First-principles data

- amorphous In-Ga-Zn oxide (In:Ga:Zn = 10:1:1), O atom (bonded to 3 In and 1 Zn; 3.85 Å from the defect) at an O vacancy holding one H (charge -1; as H on metal; the missing O was bonded to 4 In; nearest metals In at 1.7 Å, In at 1.9 Å, In at 2.2 Å, In at 3.1 Å and In at 3.7 Å): r2SCAN (remark: not checked against measurements; a learned potential made the glass; it may ionize in a larger cell; metals trap two of the electrons, and in HSE06 such forms are almost never as stable as charge +1; without the cell's charged background, about 0.2 eV higher per unit of positive charge; with the core hole its sign may differ) initial-state O 1s binding-energy shift (relative to its element's mean in the defect-free film) 0.17 eV, initial-state O 1s binding-energy shift (relative to the same atom without the defect) 0.00 eV
- low-density a-InGaZnO4 model with ρ = 5.53 g·cm⁻³, O atom (bonded to 2 Ga and 1 Zn; 1.92 Å from the defect) at interstitial H (charge +1; as a hydroxyl; nearest metals Ga at 2.4 Å, In at 2.7 Å, Ga at 2.8 Å, Zn at 2.9 Å and Ga at 2.9 Å): r2SCAN (remark: not checked against measurements; a learned potential made the glass; without the cell's charged background, about 0.2 eV higher per unit of positive charge; with the core hole its sign may differ) initial-state O 1s binding-energy shift (relative to its element's mean in the defect-free film) 0.55 eV, initial-state O 1s binding-energy shift (relative to the same atom without the defect) 0.37 eV
- amorphous In-Ga-Zn-O (In:Ga:Zn = 3:1:2), O atom (bonded to 1 In and 2 Zn; 3.65 Å from the defect) at an O vacancy holding one H (charge +1; as H on metal; the missing O was bonded to 1 In, 1 Ga and 2 Zn; nearest metals Ga at 1.7 Å, In at 2.2 Å, Zn at 2.9 Å, Zn at 3.0 Å and Zn at 3.0 Å): r2SCAN (remark: not checked against measurements; a learned potential made the glass; includes a lasting rearrangement of the glass; without the cell's charged background, about 0.2 eV higher per unit of positive charge; with the core hole its sign may differ) initial-state O 1s binding-energy shift (relative to its element's mean in the defect-free film) -0.49 eV, initial-state O 1s binding-energy shift (relative to the same atom without the defect) -0.03 eV
- amorphous In-Zn-O with In:Zn = 1:1, O atom (bonded to 4 Zn; 2.84 Å from the defect) at an O vacancy holding one H (charge +1; as H on metal; the missing O was bonded to 1 In and 3 Zn; nearest metals Zn at 1.9 Å, Zn at 2.0 Å, Zn at 2.1 Å, Zn at 2.7 Å and In at 3.0 Å): r2SCAN (remark: not checked against measurements; a learned potential made the glass; includes a lasting rearrangement of the glass; without the cell's charged background, about 0.2 eV higher per unit of positive charge; with the core hole its sign may differ) initial-state O 1s binding-energy shift (relative to its element's mean in the defect-free film) 0.14 eV, initial-state O 1s binding-energy shift (relative to the same atom without the defect) 0.13 eV
- amorphous In-Zn oxide (In:Zn = 1:3), O atom (bonded to 1 In and 4 Zn; 2.91 Å from the defect) at an O vacancy holding two H (charge +2; as one H on metal and a hydroxyl; the missing O was bonded to 1 In and 3 Zn; nearest metals Zn at 2.0 Å, Zn at 2.3 Å, Zn at 2.4 Å, In at 2.4 Å and Zn at 3.2 Å): r2SCAN (remark: not checked against measurements; a learned potential made the glass; without the cell's charged background, about 0.2 eV higher per unit of positive charge; with the core hole its sign may differ) initial-state O 1s binding-energy shift (relative to its element's mean in the defect-free film) 0.64 eV, initial-state O 1s binding-energy shift (relative to the same atom without the defect) 0.31 eV
- amorphous In-Ga-Zn-O (In:Ga:Zn = 2:2:1), O atom (bonded to 4 In; 3.66 Å from the defect) at interstitial H (charge +1; as a hydroxyl; nearest metals Ga at 2.4 Å, In at 2.5 Å, Ga at 2.7 Å, Ga at 2.8 Å and In at 3.2 Å): r2SCAN (remark: not checked against measurements; a learned potential made the glass; without the cell's charged background, about 0.2 eV higher per unit of positive charge; with the core hole its sign may differ) initial-state O 1s binding-energy shift (relative to its element's mean in the defect-free film) -0.07 eV, initial-state O 1s binding-energy shift (relative to the same atom without the defect) 0.18 eV
- amorphous In-Ga-Zn-O (In:Ga:Zn = 1:1:2), O atom (bonded to 2 In and 2 Zn; 2.34 Å from the defect) at an O vacancy holding two H (charge 0; as two H on metals; the missing O was bonded to 3 In and 1 Zn; nearest metals In at 2.1 Å, Zn at 2.3 Å, In at 2.5 Å, In at 2.6 Å and Zn at 3.4 Å): r2SCAN (remark: not checked against measurements; a learned potential made the glass; includes a lasting rearrangement of the glass; with the core hole its sign may differ) initial-state O 1s binding-energy shift (relative to its element's mean in the defect-free film) -0.18 eV, initial-state O 1s binding-energy shift (relative to the same atom without the defect) -0.17 eV
- amorphous-phase Ga2O3, O atom (bonded to 4 Ga; to 3 Ga without the defect; 3.51 Å from the defect) at interstitial H (charge -1; as H on metal; nearest metals Ga at 1.6 Å, Ga at 2.3 Å, Ga at 2.6 Å, Ga at 2.7 Å and Ga at 3.1 Å): r2SCAN (remark: not checked against measurements; a learned potential made the glass; usually not the lowest form at this charge; includes a lasting rearrangement of the glass; without the cell's charged background, about 0.2 eV higher per unit of positive charge; with the core hole its sign may differ) initial-state O 1s binding-energy shift (relative to its element's mean in the defect-free film) 0.04 eV, initial-state O 1s binding-energy shift (relative to the same atom without the defect) 0.01 eV
- amorphous In-Ga oxide (In:Ga = 1:1), O atom (bonded to 2 In and 1 Ga; 2.85 Å from the defect) at an O vacancy (charge +2; the missing O was bonded to 2 In and 1 Ga; nearest metals In at 2.2 Å, In at 2.4 Å, Ga at 2.8 Å, Ga at 3.1 Å and Ga at 3.4 Å): r2SCAN (remark: not checked against measurements; a learned potential made the glass; includes a lasting rearrangement of the glass; without the cell's charged background, about 0.2 eV higher per unit of positive charge; with the core hole its sign may differ) initial-state O 1s binding-energy shift (relative to its element's mean in the defect-free film) -0.09 eV, initial-state O 1s binding-energy shift (relative to the same atom without the defect) 0.20 eV
- amorphous In-Ga-Zn-O (In:Ga:Zn = 3:1:1), O atom (bonded to 1 In, 1 Ga and 1 Zn; to 1 In and 2 Ga without the defect; 3.77 Å from the defect) at interstitial H (charge -1; as a hydroxyl; nearest metals Zn at 2.5 Å, Ga at 2.5 Å, Zn at 2.5 Å, In at 2.6 Å and In at 2.8 Å): r2SCAN (remark: not checked against measurements; a learned potential made the glass; it may ionize in a larger cell; metals trap two of the electrons, and in HSE06 such forms are almost never as stable as charge +1; includes a lasting rearrangement of the glass; without the cell's charged background, about 0.2 eV higher per unit of positive charge; with the core hole its sign may differ) initial-state O 1s binding-energy shift (relative to its element's mean in the defect-free film) -0.48 eV, initial-state O 1s binding-energy shift (relative to the same atom without the defect) -0.69 eV
- amorphous In-Ga-Zn oxide (In:Ga:Zn = 1:4:1), O atom (bonded to 2 In and 1 Ga; 3.18 Å from the defect) at interstitial H (charge -1; as H on metal; nearest metals Ga at 1.6 Å, Ga at 2.9 Å, Ga at 3.1 Å, In at 3.2 Å and In at 3.2 Å): r2SCAN (remark: not checked against measurements; a learned potential made the glass; usually not the lowest form at this charge; includes a lasting rearrangement of the glass; without the cell's charged background, about 0.2 eV higher per unit of positive charge; with the core hole its sign may differ) initial-state O 1s binding-energy shift (relative to its element's mean in the defect-free film) -0.20 eV, initial-state O 1s binding-energy shift (relative to the same atom without the defect) -0.07 eV
- amorphous In-Ga-O with In:Ga = 2:1, O atom (bonded to 2 In and 2 Ga; to 2 In and 1 Ga without the defect; 3.65 Å from the defect) at an O vacancy (charge +2; the missing O was bonded to 1 In and 2 Ga; nearest metals Ga at 2.3 Å, Ga at 2.4 Å, In at 2.4 Å, Ga at 3.1 Å and Ga at 3.1 Å): r2SCAN (remark: not checked against measurements; a learned potential made the glass; the structure isn't a minimum in HSE06; includes a lasting rearrangement of the glass; without the cell's charged background, about 0.2 eV higher per unit of positive charge; with the core hole its sign may differ) initial-state O 1s binding-energy shift (relative to its element's mean in the defect-free film) 0.36 eV, initial-state O 1s binding-energy shift (relative to the same atom without the defect) 0.45 eV
- amorphous In-Ga oxide (In:Ga = 1:2), O atom (of a hydroxyl; neighbours In at 2.13 Å (which has 6 O), In at 2.19 Å (5 O), In at 2.30 Å (6 O); H at 1.000 Å; 1.0 Å from the defect) at interstitial H (charge +1; as a hydroxyl; nearest metals Ga at 2.5 Å, In at 2.6 Å, In at 2.6 Å, In at 2.9 Å and In at 2.9 Å): r2SCAN (remark: not checked against measurements; a learned potential made the glass; includes a lasting rearrangement of the glass; without the cell's charged background, about 0.2 eV higher per unit of positive charge; with the core hole its sign may differ) initial-state O 1s binding-energy shift (relative to its element's mean in the defect-free film) 0.65 eV, initial-state O 1s binding-energy shift (relative to the same atom without the defect) 0.68 eV
- amorphous In-Ga-Zn oxide (In:Ga:Zn = 2:1:1), O atom (neighbours Ga at 1.88 Å (which has 5 O), Zn at 1.95 Å (5 O), In at 2.06 Å (5 O)), defect-free, quenched sample 2: r2SCAN (remark: not checked against measurements; a learned potential made the glass) initial-state O 1s binding-energy shift (relative to its element's mean in the defect-free film) -0.54 eV
- amorphous In-Zn oxide (In:Zn = 1:5), O atom (bonded to 1 In and 3 Zn; 2.83 Å from the defect) at an O vacancy (charge +2; the missing O was bonded to 4 Zn; nearest metals Zn at 1.7 Å, Zn at 2.1 Å, Zn at 2.9 Å, Zn at 2.9 Å and Zn at 3.0 Å): r2SCAN (remark: not checked against measurements; a learned potential made the glass; without the cell's charged background, about 0.2 eV higher per unit of positive charge; with the core hole its sign may differ) initial-state O 1s binding-energy shift (relative to its element's mean in the defect-free film) 0.46 eV, initial-state O 1s binding-energy shift (relative to the same atom without the defect) 0.48 eV
- amorphous Ga-Zn-O with Ga:Zn = 1:2, O atom (bonded to 2 Ga and 1 Zn; 2.28 Å from the defect) at an O vacancy (charge +2; the missing O was bonded to 2 Ga and 2 Zn; nearest metals Ga at 2.1 Å, Zn at 2.4 Å, Zn at 2.8 Å, Ga at 3.0 Å and Zn at 3.4 Å): r2SCAN (remark: not checked against measurements; a learned potential made the glass; includes a lasting rearrangement of the glass; without the cell's charged background, about 0.2 eV higher per unit of positive charge; with the core hole its sign may differ) initial-state O 1s binding-energy shift (relative to its element's mean in the defect-free film) 0.45 eV, initial-state O 1s binding-energy shift (relative to the same atom without the defect) 0.15 eV